Calculated properties

We ran LDA on r2SCAN+rVV10 geometries on the Gd_Hf defect at the head-to-tail 90° (011) domain wall in Pca21 Hf0.5Zr0.5O2 (a twin that exchanges b and c, by the operation (a,c,b), cations ordered in planes that alternate along a, charge -1, defect at (0, 0, 0) of the non-polar parent's cell, one defect per 75 Å² of wall) (remark: not checked against measurements; the periodic cell distorts the wall's potential step; the wall slides freely from some places; a deeper place may be missing; uncorrected for its images' field, which can attract the wall) and found that its binding energy to the wall (positive if they attract) is 0.080 eV.